1. hydroxylated α-cristobalite SiO2(101) surface with a single-silanol density of 4.9 OH/nm², etch step (*O)2SiF2 + HF(g) → (*O)SiF3 + *OH (HF breaking the Si-O back bond, with a neighbouring group of the surface as the proton's relay; once the site has reacted with 1 HF), 1.63 nm² supercell: r2SCAN+rVV10 interatomic Si-F distance in the activated complex (bond made by the reaction) 1.71 Å, O-H distance at the transition state (a bond that the reaction forms, shorter of two) 1.01 Å, O-H distance at the transition state (a bond that the reaction forms, longer of two) 1.56 Å, r(F-H) at the TS, bond broken 1.57 Å, r(O-H) at the TS, bond broken 1.05 Å, r(Si-O) at the TS, bond broken 1.81 Å